Simulation summary

compound  system  theory  remark  result
a Si dangling bond (backed by two C and one N) near the interface of nitrided SiO2 on 4H-SiC(11-20)  0.6 Å into the 4H-SiC from interface 1, total charge 0, reaction: Si-H + H′2 → Si-H′ + HH′  HISS  one path at one site in one model; an end point may not be fully relaxed; the path dips below its start; the same calculation in HSE06 missed its lab check  energy of the initial state with respect to a lone neutral passivated site and a free H2 molecule 0.45 eV
N DB with three Ga back bonds near the Al2O3/(0001) GaN interface  1.1 Å into the GaN from interface 2, the N face, (000-1), of GaN against Al2O3, total charge 0, reaction: N-H + H′2 → N-H′ + HH′  r²SCAN  one path at one site in one model; not checked against measurements  energy of the initial state with respect to a lone neutral passivated site and a free H2 molecule 1.39 eV; transition-state energy relative to the isolated neutral passivated site and gas-phase H2 3.25 eV; final-state energy relative to the isolated neutral passivated site and gas-phase H2 1.39 eV
three-Ga-backed N dangling-bond trap near Si3N4 on polar-face Al0.25Ga0.75N  0.9 Å into the Al0.25Ga0.75N from interface 2, the N face, (000-1), of Al0.25Ga0.75N against Si3N4, total charge 0, reaction: N-H + H′2 → N-H′ + HH′  r²SCAN  one path at one site in one model; an end point may not be fully relaxed; not checked against measurements  energy of the initial state with respect to a lone neutral passivated site and a free H2 molecule 0.83 eV
Ga dangling bond (two As and one O neighbours) near the interface of Al2O3 on Ga-terminated GaAs(001)  0.8 Å into the GaAs from interface 1, the upper cation-terminated (001) face of GaAs against Al2O3, total charge 0, reaction: Ga-H + H′2 → Ga-H′ + HH′  r2SCAN+rVV10  one path at one site in one model; the start was held apart, and is no minimum; not checked against measurements  energy of the initial state with respect to a lone neutral passivated site and a free H2 molecule 1.57 eV
dangling bond on a silicon atom with two Si and one O nearest neighbors, in the vicinity of the SiO2/Si(001) interface  1.2 Å into the Si from interface 1, total charge 0, reaction: Si-H + H′2 → Si-H′ + HH′  r²SCAN  one path at one site in one model; the same calculation in HSE06 missed its lab check  energy of the initial state with respect to a lone neutral passivated site and a free H2 molecule -0.03 eV; transition-state energy relative to the isolated neutral passivated site and gas-phase H2 2.04 eV; final-state energy relative to the isolated neutral passivated site and gas-phase H2 0.59 eV
dangling bond on a silicon atom with two Si and one O nearest neighbors, in the vicinity of the HfO2/Si(001) interface  0.6 Å into the Si from interface 2, the lower (001) face of Si against HfO2, total charge 0, reaction: Si-H + H′2 → Si-H′ + HH′  RPBE  one path at one site in one model; the reactants have a lower arrangement; the same calculation in HSE06 missed its lab check  energy of the initial state with respect to a lone neutral passivated site and a free H2 molecule 0.78 eV
near-interface As dangling bond back-bonded to one Al, one Ga and one In in Al2O3/As-terminated In0.5Ga0.5As(001)  1.0 Å into the In0.5Ga0.5As from interface 2, the lower As-terminated (001) face of In0.5Ga0.5As against Al2O3, total charge 0, reaction: As-H + H′2 → As-H′ + HH′  HSE06  one path at one site in one model; an end point may not be fully relaxed; not checked against measurements  energy of the initial state with respect to a lone neutral passivated site and a free H2 molecule 0.33 eV
Si4O5N2 on (001)-oriented Si  Si dangling bond (backed by three Si, a model of the Pb1 centre) near the interface, 1.0 Å into the Si from interface 2, total charge 0, reaction: Si-H + H′2 → Si-H′ + HH′  HSE06  one path at one site in one model; this method missed its lab check  energy of the initial state with respect to a lone neutral passivated site and a free H2 molecule 0.50 eV; transition-state energy relative to the isolated neutral passivated site and gas-phase H2 3.79 eV; final-state energy relative to the isolated neutral passivated site and gas-phase H2 0.50 eV
an N dangling bond (backed by two Si) near the interface of Si3N4 on the polar faces of GaN  4.8 Å into the amorphous Si3N4 from interface 2, the N face, (000-1), of GaN against Si3N4, total charge 0, reaction: N-H + H′2 → N-H′ + HH′  HSE06  one path at one site in one model; not checked against measurements  energy of the initial state with respect to a lone neutral passivated site and a free H2 molecule 0.65 eV; final-state energy relative to the isolated neutral passivated site and gas-phase H2 0.65 eV
SiO2 on Si0.75Ge0.25(001) strained to Si  Si dangling bond (backed by two Si and one Ge, a centre of the Pb family) near the interface, 0.9 Å into the Si0.75Ge0.25 from interface 1, total charge 0, reaction: Si-H + H′2 → Si-H′ + HH′  HISS  one path at one site in one model; the same calculation in HSE06 missed its lab check  energy of the initial state with respect to a lone neutral passivated site and a free H2 molecule 0.11 eV; transition-state energy relative to the isolated neutral passivated site and gas-phase H2 2.82 eV; final-state energy relative to the isolated neutral passivated site and gas-phase H2 0.21 eV
a Si dangling bond (backed by two N and one O) near the interface of Si2N2O on Si(001)  3.5 Å into the amorphous Si2N2O from interface 1, total charge 0, reaction: Si-H + H′2 → Si-H′ + HH′  RPBE  one path at one site in one model; not checked against measurements  energy of the initial state with respect to a lone neutral passivated site and a free H2 molecule 1.17 eV; transition-state energy relative to the isolated neutral passivated site and gas-phase H2 3.05 eV; final-state energy relative to the isolated neutral passivated site and gas-phase H2 0.54 eV
Ge dangling bond back-bonded to three O atoms near the GeO2/Ge(001) interface  3.7 Å into the amorphous GeO2 from interface 2, total charge 0, reaction: Ge-H + H′2 → Ge-H′ + HH′  r2SCAN+rVV10  one path at one site in one model; not checked against measurements  energy of the initial state with respect to a lone neutral passivated site and a free H2 molecule -0.14 eV; transition-state energy relative to the isolated neutral passivated site and gas-phase H2 2.99 eV